According to r2SCAN+rVV10, SiH2I2 adsorbed on a full inhibitor layer of (dimethylamino)trimethylsilane (bound by SiMe3(NMe2) + H* → SiC3H9* + C2H7N; 0.7 per nm²) on methylated a-SiO$_2$ slab modeling SiOCH, bearing 2.8 Si-CH$_3$ groups and 1.4 OH groups per nm² (1.45 nm² cell) (remark: not checked against measurements; one patch of a glass that a learned potential made; the slab may have a lower form) has a molecular adsorption energy (negative if bound) of -0.50 eV.